{"compound": "half-Heusler CoGeNb", "method": "OFR2", "calculated bandgap [eV]": 1.22}
{"compound": "AuGa", "space_group": "P63/mmc", "system": "(11-20) surface, 7.7 Å film", "method": "r²SCAN", "γ_surf [J/m²]": 0.86}
{"compound": "SnTi2", "space_group": "P63/mmc, no. 194", "system": "substitutional niobium on the titanium site (Nb_Ti) (14-fold site), 1 in 24", "method": "HSE", "electronic density of states near the Fermi level (within about 0.4 eV) [states/eV per atom]": 0.514}
{"compound": "Cu2HgSnSSe3", "space_group": "Cm", "system": "Ga substituting for Sn, 1 in 4", "method": "BEEF-vdW", "calculated gap between the highest occupied and lowest unoccupied levels [eV]": 0.000}
{"compound": "IrRhZn4Si2", "system": "(11-20) film, about 8 Å thick, with Ru for the outermost Ir", "method": "GGA-PBEsol", "average nearest-neighbor distance [Å]": 2.417, "thickness between the outermost atoms [Å]": 6.095, "nearest-neighbour separation between a substitutional atom and the host film [Å]": 2.239}
{"compound": "MgO3V", "space_group": "Cmcm, no. 63", "system": "substitutional tungsten on the vanadium site (W_V), 1 in 8", "method": "r²SCAN", "substitution energy E_sub [eV]": 3.45}
{"compound": "Ti2IrRh9", "space_group": "P4/mmm", "system": "neutral Rh-on-Ir antisite, 48-atom cell, from the pure elements", "method": "PET-OMat-S (machine-learned potential)", "E_f [eV]": 0.05}
{"compound": "Hg2U", "space_group": "P6/mmm, no. 191", "system": "(11-20) slab, 12.7 Å film", "method": "GGA-PBEsol", "average nearest-neighbor distance [Å]": 2.925, "film thickness t from the outermost nuclear positions [Å]": 10.47, "separation of the closest pair of atoms [Å]": 2.872}
{"compound": "GeHf3", "space_group": "P1, no. 1", "system": "neutral hafnium self-interstitial (Hf_i), 32-atom cell, Ge-rich", "method": "r²SCAN", "E_f [eV]": 4.83}
{"compound": "GaAlSSe2", "space_group": "Cc", "system": "(010) surface, 11.5 Å film", "method": "HSE12s+SOC", "calculated bandgap [eV]": 3.02}
{"compound": "Hf2Mo3Si", "space_group": "P63/mmc, no. 194", "method": "GGA-PBEsol", "electronic density of states near the Fermi level (within about 0.4 eV) [states/eV per atom]": 0.694}
{"compound": "Cd5MgTe6", "space_group": "Cm, no. 8", "system": "(010) slab, 6.9 Å film", "method": "HSE", "average nearest-neighbor distance [Å]": 2.784, "film thickness t from the outermost nuclear positions [Å]": 4.992, "separation of the closest pair of atoms [Å]": 2.769}
{"compound": "B3Nb2", "space_group": "C2/c, no. 15", "system": "substitutional aluminum on the boron site (Al_B) (site 1 of 3), 1 in 30", "method": "r²SCAN", "electronic density of states near the Fermi level (within about 0.4 eV) [states/eV per atom]": 0.279}
{"compound": "O4TaV", "space_group": "I-4m2, no. 119", "system": "neutral vacancy on the tantalum sublattice (v_Ta), 30-atom cell, from the pure elements", "method": "r²SCAN", "E_f [eV]": 5.68}
{"compound": "MgRu2Sn2", "space_group": "P4/mbm", "system": "neutral Mg-on-Ru antisite, 30-atom cell, from the pure elements", "method": "GGA-PBEsol", "E_f [eV]": 0.86}
{"compound": "AsFLaRh", "space_group": "P4/nmm, no. 129", "method": "HSE", "remark": "doubtful: the average over energy may be far from the value at the Fermi level itself, and can even change the other way", "electronic density of states near the Fermi level (within about 0.2 eV) [states/eV per atom]": 0.209}
{"compound": "Hf2Co2Au", "space_group": "P4/mbm", "system": "(100) surface, 10.4 Å film", "method": "HSE03", "electronic density of states near the Fermi level (within about 0.2 eV) [states/eV per atom]": 0.815}
{"compound": "Ni2SnY2", "system": "(100)-oriented film, about 7 Å thick (on the ordered crystal's own axes), with Ir for the outermost Ni", "method": "GGA-PBEsol", "average nearest-neighbor distance [Å]": 2.675, "thickness between the outermost atoms [Å]": 6.124, "nearest-neighbour separation between a substitutional atom and the host film [Å]": 2.574}
{"compound": "AlGa6N7", "space_group": "Cm, no. 8", "system": "neutral gallium-on-nitrogen antisite defect (Ga_N) (site 2 of 7), 28-atom cell", "method": "GGA-PBEsol", "remark": "doubtful: the moment doesn't fit the electron count, so bands are partly filled on this k-mesh", "total magnetization of the cell [μ_B]": 1.389, "largest single-site spin moment (m_max) [μ_B]": 0.214}
{"compound": "HfMgSc2", "space_group": "P4/mmm, no. 123", "system": "(110) slab, 6.8 Å film", "method": "MGGAC", "electronic density of states near the Fermi level (within about 0.2 eV) [states/eV per atom]": 1.300}
{"compound": "CaZr4Zn5", "space_group": "P4/mmm", "method": "vdW-DF-C09", "electronic density of states near the Fermi level (within about 0.2 eV) [states/eV per atom]": 0.485}
{"compound": "EuZn2Sn2", "space_group": "P4/nmm", "system": "(100) surface, 4.5 Å film", "method": "HISS", "remark": "doubtful: it includes the strain energy of another functional's geometry", "γ_surf [J/m²]": 0.69}
{"compound": "Ti3Sb", "space_group": "I4/mmm", "system": "Si substituting for Sb, 1 in 9", "method": "PET-OMat-S (machine-learned potential)", "substitution energy E_sub [eV]": -0.32}
{"compound": "HgTlCl", "system": "(100) film, about 9 Å thick (on the ordered crystal's own axes), with Br for the outermost Cl", "method": "HSE", "ionisation energy [eV]": 5.25}